Simulation summary

* amorphous InGaZnO4 (a-InGaZnO4), Ga atom (bonded to 4 O; 3.48 Å from the defect) at interstitial H (charge -1; as H on metal; nearest metals In at 1.9 Å, In at 2.2 Å, Ga at 2.6 Å, Ga at 2.6 Å and Zn at 2.8 Å): r2SCAN meta-GGA (remark: not checked against measurements; a learned potential made the glass; usually not the lowest form at this charge; without the cell's charged background, about 0.2 eV higher per unit of positive charge; with the core hole its sign may differ) initial-state chemical shift of the Ga 1s binding energy from its mean in the defect-free film 0.14 eV, initial-state chemical shift of the Ga 1s XPS binding energy from the same atom's defect-free value 0.01 eV
* Ga-Zn-O in the amorphous phase (Ga:Zn at. ratio 2:1), Ga atom (neighbours O at 1.82, 1.87 and 1.89 Å; H at 1.57 Å; nearest metal Ga at 2.85 Å; 1.57 Å from the defect) at an O vacancy holding one H (charge +1; as H on metal; the missing O was bonded to 2 Ga and 1 Zn; nearest metals Ga at 1.8 Å, Zn at 2.0 Å, Ga at 2.5 Å, Zn at 3.1 Å and Ga at 3.3 Å): r2SCAN meta-GGA (remark: not checked against measurements; a learned potential made the glass; without the cell's charged background, about 0.2 eV higher per unit of positive charge; with the core hole its sign may differ) initial-state chemical shift of the Ga 1s binding energy from its mean in the defect-free film 0.16 eV, initial-state chemical shift of the Ga 1s XPS binding energy from the same atom's defect-free value 0.27 eV
* amorphous In-Ga-Zn-O (In:Ga:Zn = 2:1:1), Ga atom (bonded to 4 O; 3.68 Å from the defect) at an O vacancy (charge 0; the missing O was bonded to 1 In, 1 Ga and 1 Zn; nearest metals Ga at 1.5 Å, In at 1.7 Å, Zn at 2.0 Å, Ga at 3.1 Å and Zn at 3.5 Å): r2SCAN meta-GGA (remark: not checked against measurements; a learned potential made the glass; with the core hole its sign may differ) initial-state chemical shift of the Ga 1s binding energy from its mean in the defect-free film 0.31 eV, initial-state chemical shift of the Ga 1s XPS binding energy from the same atom's defect-free value 0.06 eV
* amorphous In-Ga-Zn-O (In:Ga:Zn = 2:3:1), Ga atom (bonded to 4 O; 3.97 Å from the defect) at an O vacancy (charge 0; the missing O was bonded to 2 In, 1 Ga and 1 Zn; nearest metals Ga at 1.6 Å, In at 1.7 Å, Zn at 2.1 Å, In at 2.5 Å and In at 3.5 Å): r2SCAN meta-GGA (remark: not checked against measurements; a learned potential made the glass; with the core hole its sign may differ) initial-state chemical shift of the Ga 1s binding energy from its mean in the defect-free film 0.21 eV, initial-state chemical shift of the Ga 1s XPS binding energy from the same atom's defect-free value 0.09 eV
* amorphous Ga2O3, Ga atom (bonded to 4 O; 2.58 Å from the defect) at interstitial H (charge -1; as a hydroxyl; nearest metals Ga at 2.3 Å, Ga at 2.5 Å, Ga at 2.6 Å, Ga at 2.9 Å and Ga at 3.2 Å): r2SCAN meta-GGA (remark: not checked against measurements; a learned potential made the glass; metals trap two of the electrons, and in HSE06 such forms are almost never as stable as charge +1; includes a lasting rearrangement of the glass; without the cell's charged background, about 0.2 eV higher per unit of positive charge; with the core hole its sign may differ) initial-state chemical shift of the Ga 1s binding energy from its mean in the defect-free film 0.50 eV, initial-state chemical shift of the Ga 1s XPS binding energy from the same atom's defect-free value 0.29 eV
* amorphous In-Ga oxide (In:Ga = 2:1), Ga atom (bonded to 4 O; 3.25 Å from the defect) at interstitial H (charge -1; as H on metal; nearest metals In at 1.9 Å, In at 2.0 Å, In at 2.4 Å, Ga at 2.7 Å and Ga at 3.2 Å): r2SCAN meta-GGA (remark: not checked against measurements; a learned potential made the glass; usually not the lowest form at this charge; without the cell's charged background, about 0.2 eV higher per unit of positive charge; with the core hole its sign may differ) initial-state chemical shift of the Ga 1s binding energy from its mean in the defect-free film -0.56 eV, initial-state chemical shift of the Ga 1s XPS binding energy from the same atom's defect-free value -0.22 eV
* amorphous In-Ga-Zn-O (In:Ga:Zn = 3:1:1), Ga atom (bonded to 5 O; 2.85 Å from the defect) at interstitial H (charge +1; as a hydroxyl; nearest metals In at 2.6 Å, In at 2.7 Å, In at 2.8 Å, Ga at 2.8 Å and In at 3.0 Å): r2SCAN meta-GGA (remark: not checked against measurements; a learned potential made the glass; without the cell's charged background, about 0.2 eV higher per unit of positive charge; with the core hole its sign may differ) initial-state chemical shift of the Ga 1s binding energy from its mean in the defect-free film 0.22 eV, initial-state chemical shift of the Ga 1s XPS binding energy from the same atom's defect-free value 0.15 eV
* In-Ga-O in the amorphous phase (In:Ga at. ratio 1:5), Ga atom (with a share of the trapped electrons; neighbours O at 1.88, 1.97 and 2.02 Å; H at 1.71 Å; nearest metal In at 2.59 Å; 1.71 Å from the defect) at an O vacancy holding one H (charge -1; as H on metal; the missing O was bonded to 3 Ga; nearest metals Ga at 1.8 Å, Ga at 1.9 Å, Ga at 2.2 Å, Ga at 3.3 Å and Ga at 3.9 Å): r2SCAN meta-GGA (remark: not checked against measurements; a learned potential made the glass; metals trap two of the electrons, and in HSE06 such forms are almost never as stable as charge +1; without the cell's charged background, about 0.2 eV higher per unit of positive charge; with the core hole its sign may differ) initial-state chemical shift of the Ga 1s binding energy from its mean in the defect-free film 0.17 eV, initial-state chemical shift of the Ga 1s XPS binding energy from the same atom's defect-free value 0.43 eV
* amorphous In-Ga-Zn-O (In:Ga:Zn = 1:3:6), Ga atom (with a share of the trapped electrons; neighbours O at 1.82, 1.88 and 1.93 Å; nearest metal Ga at 2.35 Å; 4.18 Å from the defect) at interstitial H (charge -1; as a hydroxyl; nearest metals Zn at 2.3 Å, Zn at 2.4 Å, Ga at 2.4 Å, Zn at 2.7 Å and Zn at 2.9 Å): r2SCAN meta-GGA (remark: not checked against measurements; a learned potential made the glass; metals trap two of the electrons, and in HSE06 such forms are almost never as stable as charge +1; without the cell's charged background, about 0.2 eV higher per unit of positive charge; with the core hole its sign may differ) initial-state chemical shift of the Ga 1s binding energy from its mean in the defect-free film -0.12 eV, initial-state chemical shift of the Ga 1s XPS binding energy from the same atom's defect-free value -0.15 eV
* In-Ga-O in the amorphous phase (In:Ga at. ratio 1:2), Ga atom (bonded to 5 O; to 4 O without the defect; 2.50 Å from the defect) at interstitial H (charge -1; as a hydroxyl; nearest metals Ga at 2.5 Å, In at 2.6 Å, Ga at 2.6 Å, In at 2.8 Å and Ga at 2.9 Å): r2SCAN meta-GGA (remark: not checked against measurements; a learned potential made the glass; metals trap two of the electrons, and in HSE06 such forms are almost never as stable as charge +1; includes a lasting rearrangement of the glass; without the cell's charged background, about 0.2 eV higher per unit of positive charge; with the core hole its sign may differ) initial-state chemical shift of the Ga 1s binding energy from its mean in the defect-free film 0.15 eV, initial-state chemical shift of the Ga 1s XPS binding energy from the same atom's defect-free value -0.18 eV
* In-Ga-O in the amorphous phase (In:Ga at. ratio 3:1), Ga atom (bonded to 4 O; 2.79 Å from the defect) at interstitial H (charge -1; as a hydroxyl; nearest metals In at 2.7 Å, In at 2.7 Å, In at 2.7 Å, Ga at 2.8 Å and In at 3.2 Å): r2SCAN meta-GGA (remark: not checked against measurements; a learned potential made the glass; metals trap two of the electrons, and in HSE06 such forms are almost never as stable as charge +1; includes a lasting rearrangement of the glass; without the cell's charged background, about 0.2 eV higher per unit of positive charge; with the core hole its sign may differ) initial-state chemical shift of the Ga 1s binding energy from its mean in the defect-free film -0.14 eV, initial-state chemical shift of the Ga 1s XPS binding energy from the same atom's defect-free value 0.23 eV
* amorphous In-Ga-Zn-O (In:Ga:Zn = 1:3:2), Ga atom (bonded to 5 O; 2.60 Å from the defect) at interstitial H (charge +1; as a hydroxyl; nearest metals Ga at 2.5 Å, Ga at 2.6 Å, In at 2.9 Å, In at 3.3 Å and Zn at 3.5 Å): r2SCAN meta-GGA (remark: not checked against measurements; a learned potential made the glass; without the cell's charged background, about 0.2 eV higher per unit of positive charge; with the core hole its sign may differ) initial-state chemical shift of the Ga 1s binding energy from its mean in the defect-free film 0.16 eV, initial-state chemical shift of the Ga 1s XPS binding energy from the same atom's defect-free value 0.36 eV
* amorphous In-Ga-Zn-O (In:Ga:Zn = 5:1:3), Ga atom (bonded to 5 O; 2.60 Å from the defect) at an O vacancy (charge 0; the missing O was bonded to 3 In and 1 Ga; nearest metals In at 2.0 Å, In at 2.1 Å, In at 2.3 Å, Ga at 2.6 Å and In at 3.5 Å): r2SCAN meta-GGA (remark: not checked against measurements; a learned potential made the glass; it may ionize in a larger cell; with the core hole its sign may differ) initial-state chemical shift of the Ga 1s binding energy from its mean in the defect-free film 0.28 eV, initial-state chemical shift of the Ga 1s XPS binding energy from the same atom's defect-free value 0.22 eV
* amorphous In-Ga-Zn oxide (In:Ga:Zn = 1:1:2), Ga atom (bonded to 4 O; 3.71 Å from the defect) at an O vacancy holding one H (charge -1; as H on metal; the missing O was bonded to 1 In, 1 Ga and 2 Zn; nearest metals Zn at 2.1 Å, In at 2.3 Å, Zn at 2.3 Å, Ga at 2.5 Å and Ga at 3.4 Å): r2SCAN meta-GGA (remark: not checked against measurements; a learned potential made the glass; metals trap two of the electrons, and in HSE06 such forms are almost never as stable as charge +1; includes a lasting rearrangement of the glass; without the cell's charged background, about 0.2 eV higher per unit of positive charge; with the core hole its sign may differ) initial-state chemical shift of the Ga 1s binding energy from its mean in the defect-free film -0.35 eV, initial-state chemical shift of the Ga 1s XPS binding energy from the same atom's defect-free value -0.05 eV
* amorphous In-Ga-Zn-O (In:Ga:Zn = 4:2:3), Ga atom (neighbours O at 1.83, 1.94, 1.95, 1.98 and 2.01 Å; nearest metal Zn at 3.07 Å), quenched, defect-free, sample ID 5: r2SCAN meta-GGA (remark: not checked against measurements; a learned potential made the glass) initial-state chemical shift of the Ga 1s binding energy from its mean in the defect-free film 0.31 eV
* amorphous In-Ga-Zn-O (In:Ga:Zn = 1:2:1), Ga atom (bonded to 4 O; 2.83 Å from the defect) at an O vacancy (charge +2; the missing O was bonded to 3 Ga; nearest metals Ga at 2.5 Å, Ga at 2.6 Å, Ga at 2.8 Å, Zn at 3.5 Å and Ga at 3.6 Å): r2SCAN meta-GGA (remark: not checked against measurements; a learned potential made the glass; includes a lasting rearrangement of the glass; without the cell's charged background, about 0.2 eV higher per unit of positive charge; with the core hole its sign may differ) initial-state chemical shift of the Ga 1s binding energy from its mean in the defect-free film 0.48 eV, initial-state chemical shift of the Ga 1s XPS binding energy from the same atom's defect-free value 0.22 eV
* Ga-Zn-O in the amorphous phase (Ga:Zn at. ratio 5:1), Ga atom (bonded to 5 O; 3.43 Å from the defect) at interstitial H (charge +1; as a hydroxyl; nearest metals Ga at 2.5 Å, Zn at 2.6 Å, Ga at 2.8 Å, Ga at 3.4 Å and Zn at 3.5 Å): r2SCAN meta-GGA (remark: not checked against measurements; a learned potential made the glass; includes a lasting rearrangement of the glass; without the cell's charged background, about 0.2 eV higher per unit of positive charge; with the core hole its sign may differ) initial-state chemical shift of the Ga 1s binding energy from its mean in the defect-free film -0.13 eV, initial-state chemical shift of the Ga 1s XPS binding energy from the same atom's defect-free value 0.10 eV